When ordered Mg0.875Zn0.125O (P2/m) is calculated with mBJ, the hole eff. mass (directional harmonic avg.) is 2.671 mₑ.
We ran r2SCAN meta-GGA on ZnCdMgTe3 (P3m1) and found that its hole eff. mass (directional harmonic avg.) is 0.286 mₑ, its Hill-averaged shear modulus GH is 16.20 GPa, its VRH Young's modulus is 43.00 GPa, its single-crystal elastic constant C11 is 65.86 GPa and its single-crystal elastic constant C12 is 29.37 GPa.
When ordered Ga0.5Al0.5N (R3m) is calculated with GLLB-SC, the hole eff. mass (directional harmonic avg.) is 0.481 mₑ.
We ran RPBE on 21R-silicon carbide and found that its hole eff. mass (directional harmonic avg.) is 0.642 mₑ. In the lab, SiC (6H, P63mc) shows a hole mass of 1 m_e (p-type, Hall measurements).
We ran DFT (PBEsol) on ordered Ba0.5Ca0.5TiO3 (Imm2) (+2% biaxial strain in the (001) plane) and found that its hole eff. mass (directional harmonic avg.) is 1.366 mₑ, its elastic strain energy is 9.886 meV atom⁻¹ and its mean in-plane stress σ∥ (positive = tensile) is 6.536 GPa.
When ordered GaTe0.5Se0.5 (P-6m2) (-2.4% uniaxial strain along [11-20]) is calculated with PBE+D3(BJ), the hole eff. mass (directional harmonic avg.) is 0.132 mₑ, the elastic strain energy is 4.032 meV atom⁻¹ and the tension-positive uniaxial stress is -1.925 GPa.
When Ti2LuCsO6 (Amm2) (at 6 GPa) is calculated with AM05, the hole eff. mass (directional harmonic avg.) is 1.374 mₑ.
When Be5ZnO6 (Cm) is calculated with DFT (PBE) (remark: doubtful), the hole eff. mass (directional harmonic avg.) is 1.681 mₑ.
When Zr2LaKO6 (Amm2) is calculated with DFT (PBEsol), the hole eff. mass (directional harmonic avg.) is 1.393 mₑ.
When ordered Hf0.25Ti0.75O2 (Immm) (+1.5% uniaxial strain along [010], other dimensions held) is calculated with GFN1-xTB (tight binding), the hole eff. mass (directional harmonic avg.) is 0.808 mₑ, the elastic strain energy is 1.825 meV atom⁻¹ and the tension-positive uniaxial stress is 3.944 GPa.
We ran DFT (PBEsol) on AlGaMgO4 (Imma) (-1.5% biaxial strain in the (001) plane) (remark: doubtful) and found that its hole eff. mass (directional harmonic avg.) is 1.931 mₑ.
When ordered ZnSe0.5Te0.5 (Pm) (-2.25% biaxial strain in the (001) plane) is calculated with r2SCAN meta-GGA, the hole eff. mass (directional harmonic avg.) is 0.261 mₑ and the mean in-plane stress σ∥ (positive = tensile) is -2.917 GPa.
When HfZrSnS6 (P3m1) is calculated with DFT-LDA, the hole eff. mass (directional harmonic avg.) is 0.652 mₑ.
We ran DFT-LDA on yttrium niobate (YNbO4) (P-4m2) and found that its hole eff. mass (directional harmonic avg.) is 1.394 mₑ.
We ran RPBE on Ga2AlBN4 (P-6m2) (remark: doubtful) and found that its hole eff. mass (directional harmonic avg.) is 1.515 mₑ.
We ran DFT (PBEsol) on Ta2NbSbO10 (Pmm2) and found that its hole eff. mass (directional harmonic avg.) is 1.859 mₑ.
We ran DFT (PBEsol) on strontium hydride (SrH2) (Pnma) (on the lattice of BaH2) (remark: doubtful) and found that its hole eff. mass (directional harmonic avg.) is 2.486 mₑ.
We ran r2SCAN meta-GGA on AlInO3 (R3c) (+1.5% biaxial strain in the (0001) plane) (remark: doubtful) and found that its hole eff. mass (directional harmonic avg.) is 3.863 mₑ.
When ordered Cd0.25Mg0.75Se0.5Te0.5 (Pm) is calculated with DFT (PBEsol), the hole eff. mass (directional harmonic avg.) is 0.387 mₑ.
We ran AM05 on HfZrO4 (Pmmn) (+1% uniaxial strain along [100], other dimensions held) (remark: doubtful) and found that its hole eff. mass (directional harmonic avg.) is 1.661 mₑ.
When ordered Zn0.5Cd0.5SnO2 (P4mm) is calculated with DFT (PBE), the hole eff. mass (directional harmonic avg.) is 0.508 mₑ.
We ran mBJ on ordered Cs0.5Na0.5O4I (R-3m) (remark: doubtful) and found that its hole eff. mass (directional harmonic avg.) is 6.512 mₑ.
When ordered Sn0.5Si0.5O2 (P2) is calculated with DFT (PBEsol), the hole eff. mass (directional harmonic avg.) is 5.334 mₑ.
We ran DFT (PBEsol) on ordered AlP0.5As0.25Sb0.25 (Pmm2) (-1% biaxial strain in the (010) plane) (remark: doubtful) and found that its hole eff. mass (directional harmonic avg.) is 0.360 mₑ.